Simulation summary

Q: What does r2SCAN give for BAs (F-43m) (relaxed [111] tensile loading at a fixed hydrostatic pressure of 4 GPa, with the pressurized crystal as the stress and strain reference) (remark: on a k-mesh that may miss the band edges)?
A: The computed E<sub>gap</sub> (tensile strain = 12.5%) is 0.80 eV, the computed E<sub>gap</sub> (tensile strain = 15%) is 0.39 eV, the computed E<sub>gap</sub> (tensile strain = 17.5%) is 0.21 eV and the computed E<sub>gap</sub> (tensile strain = 20%) is 0.59 eV.

Q: What does HSE06 on r²SCAN geometries give for GaSb (F-43m) ([210] tensile deformation with full transverse and shear relaxation) (remark: on a coarse k-mesh that may miss the band edges)?
A: The band gap at the r2SCAN maximum stress is 0.00 eV.

Q: What does HSE06 on r²SCAN geometries give for ordered P-for-As substitution (1 per 8 As sites) in GaAs (F-43m) (Ga<sub>8</sub>As<sub>7</sub>P (F-43m), uncharged cell, pure shear stress on (111) along [11-2], other stresses zero) (remark: on a coarse k-mesh that may miss the band edges)?
A: The bandgap between the highest occupied and lowest unoccupied states at the maximum of the r2SCAN stress–strain curve (zero if the guest species contributes free carriers) is 0.00 eV.

Q: What does r2SCAN give for SiO<sub>2</sub> (P4<sub>1</sub>2<sub>1</sub>2) (low cristobalite, (010)[100] shear, all other stress components relaxed) (remark: on a k-mesh that may miss the band edges; past the first instability in r2SCAN)?
A: The computed energy gap E<sub>g</sub> at a shearing strain of 56% is 4.09 eV.

Q: What does HSE06 on r²SCAN geometries give for ordered Be-for-In substitution (1 per 8 In sites) in InP (F-43m) (electrically neutral F-43m cell of In<sub>7</sub>BeP<sub>8</sub>, tensile test along [111], fully relaxed apart from the imposed strain) (remark: on a coarse k-mesh that may miss the band edges)?
A: The bandgap between the highest occupied and lowest unoccupied states at the maximum of the r2SCAN stress–strain curve (zero if the guest species contributes free carriers) is 0.00 eV.

Task: estimate the HSE06 on r²SCAN geometries result for ZnO (P6<sub>3</sub>mc) (wurtzite-type, uniaxial tensile stress ∥ [2-1-10] added to a fixed isotropic tension of 2 GPa, cell otherwise relaxed, stress and strain taken from the prestressed state) (remark: on a coarse k-mesh that may miss the band edges).
Answer: band gap at the r2SCAN maximum stress 2.29 eV

Task: estimate the HSE06 on r²SCAN geometries result for InAs (F-43m) (uniaxial deformation normal to the (100) planes, Poisson effect suppressed) (remark: on a coarse k-mesh that may miss the band edges).
Answer: band gap at the r2SCAN maximum stress 0.00 eV

Task: estimate the r2SCAN result for CdSe (P63mc) (wurtzite structure, in tension along [10-10], other stresses relaxed) (remark: on a k-mesh that may miss the band edges).
Answer: computed E<sub>gap</sub> (tensile strain = 21.2%) 0.61 eV and computed E<sub>gap</sub> (tensile strain = 22.5%) 1.20 eV